## monoclinic YSc2AlN4 [Cm]
LDA results
remark: doubtful: the gap is so narrow that the bands may be inverted
hole mass (harmonic mean over directions): 0.480 m_e